Within DFT-HSE06, Si on Al's site next to a vacancy of O in theta-Al2O3 in C2/m (charge 0, spin 1/2, on the Al site with 4 O at a mean 1.77 Å and the O site with 3 Al at a mean 1.79 Å, about C1 symmetry, nucleus: Si with 3 O at 1.70 to 1.75 Å and 1 Al at 2.45 Å, part of the defect, 3.27 Å from the atom with the most spin) is found to have a net spin on the atom (in its Voronoi cell) of 0.154 electrons, a net s spin on the atom (in its PAW sphere) of 0.041 electrons, a net p spin on the atom (in its PAW sphere) of 0.035 electrons and a net d spin on the atom (in its PAW sphere) of 0.012 electrons.

Within rev-vdW-DF2, subsurface interstitial F under the Mo(111) surface (the most weakly bound atom of an adsorbed layer of 9.7 F atoms/nm² (5 per cell), with the others left on the surface, most stable site up to 2.15 Å deep) (remark: this method missed its lab check on pure metals; metastable, as a structure with another adatom moved lies lower) is found to have an energy relative to F on the surface of 4.75 eV.

Within ωB97M-V/SMD//B3LYP-D4 with 12 explicit outer waters and a learned potential's vibrations, the aqueous conversion of [Mn(C6H5O2)(H2O)4]⁺ (octahedral, sextet, ligand bound by 1 phenolic O and 1 phenolic OH, protonated at coordinated phenolic O) to [Mn(C6H5O2)(H2O)5]⁺ (octahedral, sextet, ligand bound by 1 phenolic O, protonated at phenolic O) (balanced by liquid water; ligand, in any protonation state: catecholate) (remark: not checked against measurements; unsure by about 10 kJ/mol) is found to have a standard Gibbs energy change at 25 °C of 16.0 kJ/mol.

Within PBEsol on r²SCAN+rVV10 geometries, a free-standing (100) film of 6 cation layers cut from polar orthorhombic (Pca21) ZrO2 (polar axis c, 1×2 cell, bare, doped with 1 Hf for Zr per 51 Å² cell, dopants in the middle layers) (remark: not checked against measurements; the doped film is only metastable) is found to have a solution energy (taking up monoclinic HfO2 and giving off monoclinic ZrO2) of 0.020 eV per Hf and a magnitude of the change on doping in the vacuum-level step of 0.02 eV.

Within rev-vdW-DF2, gaseous Zr(C15H39N4Si3)(Me) (C15H39N4Si3 has SMILES C[Si](C)(C)[N-]CCN(CC[N-][Si](C)(C)C)CC[N-][Si](C)(C)C) (from the crystal with space group Pbca, 8 formula units per primitive cell) is found to have a dipole moment of 3.31 D, a mean Zr-N bond length of 2.226 Å and a mean Zr-C bond length of 2.293 Å.

An O atom (bonded to 1 In, 2 Ga and 1 Zn; 2.75 Å from the defect) at an O vacancy holding two H (charge +2; as one H on metal and a hydroxyl; the missing O was bonded to 3 Ga and 1 Zn; nearest metals Ga at 1.8 Å, Ga at 2.0 Å, Ga at 2.4 Å, Zn at 2.7 Å and Ga at 3.5 Å) in amorphous 1:4:1 indium-gallium-zinc oxide was studied in DFT-r2SCAN (remark: not checked against measurements; a learned potential made the glass; without the cell's charged background, about 0.2 eV higher per unit of positive charge; with the core hole its sign may differ), where its initial-state O 1s binding-energy shift (relative to its element's mean in the defect-free film) equals 0.32 eV and its initial-state O 1s binding-energy shift (relative to the same atom without the defect) equals 0.20 eV.

An unsupported (112) film with a thickness of 1.09 nm, made of NbP in I4_1md, tetragonal (10 atomic planes, asymmetric terminations, Nb-terminated upper surface with an ordered array of 3.4 F adatoms per nm², 300 K, current parallel to [1-10]) was studied in PBEsol + non-self-consistent spin-orbit coupling on rescaled r²SCAN geometries (remark: not checked against measurements; functionals differ widely on its moments), where its ballistic conductance per width equals 3.21 G₀/nm, its ballistic conductance per cross-sectional area equals 0.229 ×10¹⁵ S/m², its ratio to the bulk's ballistic conductance per area equals 3.55, its ratio to the bulk's conductivity (at the same constant relaxation time) equals 1.62 and its ratio to the clean film's ballistic conductance (along the same crystal direction) equals 0.870.

Within optB88-vdW//rev-vdW-DF2, cleavage of SiHCl3* into SiHCl2* + Cl* on a Mo3Si(110) slab terminated by Si and pre-covered by 3.7 N(CH3)2 per nm² (surface cell area 1.35 nm²) (remark: the same calculation in rev-vdW-DF2 missed its lab check on clean surfaces' barriers; the barrier may be too high, as the path starts above the reactants' lowest state; the search may have missed a lower arrangement of the layer; a lower path may have been missed; DFT didn't follow the whole path) is found to have an activation barrier from the adsorbed reactant of 1.19 eV and an energy of the transition state relative to the gas-phase reactant of 0.71 eV.

Within DFT-PBEsol, the band of the Si-O stretch of OH bonded to Si (the higher in wavenumber of 2 such; one mode per cell) at the reacting site after the step O-SiH3* + H2O → O-SiH2(OH)* + H2 (earlier: SiH3(NiPr2) binds at O-H and loses NiPr2 as HNiPr2) on α-cristobalite SiO2(101) slab bearing 4.9 single silanols (≡Si-OH) per square nanometer of surface (cell area 1.6 nm²) (remark: the product may have lower forms) is found to have a mean length of the stretching bonds of 1.625 Å.

Within rev-vdW-DF2, SiH2CH3 adsorbed on Pt(111) (remark: this method missed its lab check) is found to have a formation energy (against CH4(g), SiH4(g) and H2(g)) of -1.14 eV.

Within r²SCAN+rVV10, the reaction Si-O + H2S → Si-SH + H-O of one molecule with one Si-O bond in BPSG with an atomic ratio B:P:Si = 3:2:14 (modeled as Si28B6P4O75) (initial adsorbate-free structure, one representative bond, r = 1.62 Å, attacked atom Si (neighbors O ×4), leaving atom O (neighbors Si ×2, bond angle 136°)) (remark: the glass is a bond-switching model) is found to have a Bader charge of the attacked Si of 3.26 e and a Bader charge of the leaving O of -1.63 e.

The (100) surface of InAs in F-43m (18.3 Å slab, with a stepped cut in a cell of 6.11 × 6.11 Å, for the As atom 0.19 Å below the outermost atom) was studied in DFT-r2SCAN (remark: the clean faces are a reconstruction, which may need heat to form; may depend on the slab's thickness), where its Bader charge equals -0.63 e and its shortest As-In distance equals 2.488 Å.

An O atom (bonded to 1 Al at 2.01 Å, 1 Ti at 2.03 Å and 2 Hf at 2.09 to 2.12 Å; 2.4 Å from the defect's centre; 1.5 Å into the monoclinic HfO2(001) from the electrode's outer plane) at interstitial H (1.8 Å into the monoclinic HfO2(001) from the electrode's outer plane) in a stack of monoclinic HfO2(001) between Ti3AlC(001) electrodes was studied in LAK ΔSCF on r²SCAN geometries (remark: atoms' shifts narrowly missed their lab check; one small model of the interface; the stack's own moments are left out; the shift's zero is unsure by a few tenths of an eV), where its core-level O 1s binding-energy shift (relative to the mean line 3 to 5.5 Å from the metal in the monoclinic HfO2(001) without the defect) equals -0.52 eV.

Within DD-r²SCAN, a sulfur substitutional complexed with a sulfur substitutional in diamond cubic Si (net magnetization 0 μB (q = +2), 1 μB (q = +1)) (remark: such values missed their lab check) is found to have an emission width at 0 K (electron capture at charge +2) of 0.05 eV and an emission width at 0 K (hole capture at charge +1) of 0.06 eV.

an isolated Ni adatom on Rh(111) was studied in transition-state theory on PBEsol (remark: the same calculation in r2SCAN+rVV10 missed its lab check on barriers; only a scale, as the barrier is under 3 kT), where its rate per path of hopping in the easiest direction (400 °C) equals 1.9e+11 s⁻¹.

Within DD-PBE0 on HSE06 geometries, Li on Al's site next to S on N's site in wurtzite AlN in P63mc (charge +1, spin 1, about Cs symmetry, nucleus: N with 4 Al at 1.87 to 1.90 Å, 2.91 Å from the atom with the most spin, mean of 2 alike) is found to have an isotropic ¹⁴N hyperfine coupling a of 1.03 MHz, an axial ¹⁴N hyperfine coupling b (A∥ = a + 2b) of 0.96 MHz, a quadrupole coupling eQVzz/h of ¹⁴N of 0.07 MHz and a net spin on the atom (in its Voronoi cell) of 0.032 electrons.

Within r²SCAN+rVV10 with HSE06 band edges, Bi on Se's site in alpha-GeSe in Pnma (remark: this method missed its lab check on levels) is found to have a zero phonon line (electron capture at charge 0) of 1.10 eV, a relaxation energy (electron capture at charge 0) of 0.19 eV, a mean phonon energy (electron capture at charge 0) of 14 meV, a lower bound on the Huang Rhys factor (electron capture at charge 0) of 13.2, a classical barrier to nonradiative capture (electron capture at charge 0) of 1.13 eV and an emission width at 300 K (electron capture at charge 0) of 0.23 eV.

Within r²SCAN on r²SCAN+rVV10 geometries, a surface O atom (bonded to 2 Hf, and to Al of the adsorbate; level with the adsorbate-free surface's top heavy atom) beside intact adsorbed AlEt3 on bare (001) surface of monoclinic HfO2 (θ = 0.95 nm⁻²) (remark: the surface is metastable, as it has a lower form; at best metastable, as a reacted form is lower) is found to have a Bader charge of O (ground state) of -1.45 e and a Bader charge of O (with the core hole, counting its charge) of -0.86 e.

gaseous W(SiBrF2)Br4 was studied in ωB97X-D3(BJ), where its dipole moment equals 1.15 D.

solid BiNi(thd)2(hfac)3 (molecular crystal, space group P-1, 2 formula units per primitive cell, an ordered model of a disordered crystal) was studied in r²SCAN+rVV10//rev-vdW-DF2 (remark: the same calculation in rev-vdW-DF2 missed its lab check on differences between like compounds), where its static sublimation energy (no vibrations) equals 220.2 kJ/mol and its sublimation enthalpy at 298 K (estimated as the static energy minus 2RT) equals 215.2 kJ/mol.

The etch step (*C)Si(OH)3 + H2O(g) → *CH + Si(OH)4(g) (H2O breaking the last Si-C back bond; once the site has reacted with 2 H2O) on 4H-SiC(0001):H (1 H per top Si) (0.98 nm² surface cell) was studied in RPBE//r²SCAN+rVV10 (remark: not checked against measurements; may include the relief of strain in an etched pit; on the hexagonally stacked one of this polytype's two terraces), where its reaction energy (from the separated reactants to the separated products) equals -3.67 eV, its reaction energy (from the separated reactants to the adsorbed products, before desorption) equals -3.53 eV and its desorption energy of the gaseous product equals -0.14 eV.

Within B2GP-PLYP-D3(BJ)//ωB97X-D3(BJ), the gas-phase dissociative ionization e⁻ + Ga(SMe)3 → Ga(SMe)2 + SMe⁺ (rearranged) + 2 e⁻ (remark: not checked against measurements) is found to have a thermochemical threshold energy at 0 K of 11.26 eV.

A (0 0 1)-oriented surface of GeNi in Pnma, orthorhombic (MnP-type structure (b < a < c), 17.4 Å slab relaxed in a 1×1 cell, cleaved between atomic planes 1.00 Å apart, Ge-terminated on both sides) was studied in DFT-r2SCAN, where its work function equals 4.61 eV.

Within r²SCAN on r²SCAN+rVV10 geometries, a C atom (in C2H6In; bonded to 3 H and In; one of 2 alike) of the adsorbed product of the step S-H* + InMe3 → S-InMe2* + CH4 on zinc-blende ZnS(110) with 1 H2S per top Zn (⅓ dissociated into SH and H) (θ = 0.82 nm⁻²) (remark: the surface is metastable, as it has a lower form; the product may have lower forms) is found to have a Bader charge of C (ground state) of -0.38 e, a Bader charge of C (with the core hole, counting its charge) of -1.17 e, an adsorbate's gain of Bader electrons with the core hole (which overstates the charge transfer) of 0.20 and a range of the initial-state C 1s shifts over the like atoms (highest less lowest) of 0.10 eV.

Within PBEsol on HSE06 geometries, an arsenic vacancy complexed with gallium-site beryllium in zinc blende AsGa in F-43m, cubic (charge -1, spin 1/2, about Cs symmetry, nucleus: Ga with 3 As at 2.49 Å, with the most spin) (remark: this charge is never the stable one) is found to have a net spin on the atom (in its Voronoi cell) of 0.334 electrons.

Within DFT-r2SCAN, an O vacancy holding one H in amorphous In-Si oxide (In:Si = 5:1) (charge -1, with H bonded to Si at 1.47 Å, and 2.34 Å from the nearest O) (remark: a learned potential made the glass; this method's wavenumbers just missed their lab check) is found to have a highest harmonic wavenumber of H of 2240 cm-1 and a Bader charge of H of -0.75 e.

Within r²SCAN+rVV10//rev-vdW-DF2, SiH4 on I-covered, Si-terminated TiSi2(111) (C54 phase, I coverage 6.6 nm⁻²) (surface cell area 1.36 nm²) (remark: the same calculation in rev-vdW-DF2 missed its lab check on clean surfaces; the surface itself rearranges; an adsorbed state may be short-lived; a pose with a barely broken bond is lower) is found to have a change in adsorption energy from the clean surface (positive if weaker) of -0.01 eV.

Within binary-encounter-Bethe (BEB) theory on G0W0 levels//ωB97X-D3(BJ), gaseous Ta(NtBu)(NEtMe) (name: (tert-butylimido)(ethylmethylamido)tantalum) (remark: not checked against measurements) is found to have a total electron-impact ionization cross section at 8 eV of 1.06 Å², a total electron-impact ionization cross section at 10 eV of 2.42 Å², a total electron-impact ionization cross section at 12 eV of 4.05 Å², a total electron-impact ionization cross section at 15 eV of 7.59 Å², a total electron-impact ionization cross section at 20 eV of 14.6 Å² and a total electron-impact ionization cross section at 30 eV of 24.2 Å².

Within RPBE ΔSCF on r²SCAN+rVV10 geometries, an O atom (in a molecule with no bond to the surface; bonded to C and Al) of intact adsorbed AlMe2(OiPr) on 1 ML H(fcc)/Ru(0001) (θ = 0.99 nm⁻²) (remark: its lab check passed, but had no case like this; at best metastable, as a reacted form is lower) is found to have a core-level O 1s binding energy (from the Fermi level, calibrated to one measured line) of 530.37 eV.

Within PBEsol ΔSCF on HSE06 geometries, an O atom (bonded to 2 In at 2.06 to 2.10 Å and 1 Hf at 2.17 Å; 4.1 Å from the defect's centre; 1.4 Å into the amorphous In2O3 from the interface) at Al on In's site with added H (charge +1; 1.0 Å into the amorphous HfO2 from the interface) in a stack of a-HfO2/a-In2O3 stack (remark: atoms' shifts narrowly missed their lab check; one small model of the interface) is found to have a core-level O 1s binding-energy shift (relative to the mean line inside the amorphous In2O3 without the defect) of 0.01 eV, an initial-state part of the O 1s shift (relative to the mean line inside the amorphous In2O3 without the defect) of -0.12 eV and a final-state (screening) part of the O 1s shift (relative to the mean line inside the amorphous In2O3 without the defect) of 0.13 eV.

a shorted capacitor of polar (Pca21) Hf0.5Zr0.5O2 (111) between Ru(0001) electrodes (6 cation planes thick, ordered alloy, hcp Ru strained to fit the film, abrupt single-domain model, polarization counted from cubic fluorite, with Sn in place of all the outermost cations at its top interface, polarized toward the top interface) was studied in r²SCAN+rVV10 (remark: not checked against measurements), where its out-of-plane zero-field polarization of the structure in the film's middle (counted from cubic fluorite) equals 36.1 μC/cm², its electric displacement field in the film's middle equals 37.1 μC/cm², its out-of-plane strain in the film's middle (relative to the bulk at the same in-plane lattice) equals -0.1 % and its mean out-of-plane polar cation-anion offset in the bulk equals 0.17 Å.

rock-salt MgO with 4 Sc for Mg and 2 Mg vacancies in 16 formula units (lowest arrangement found, stress-free, space group C2/m, pseudocubic axes a ≤ b ≤ c) was studied in PBEsol on r²SCAN+rVV10 geometries (remark: not checked against measurements), where its mean Born effective charge of O along a equals -2.15 e, its mean Born effective charge of O along b equals -2.15 e and its mean Born effective charge of O along c equals -2.17 e.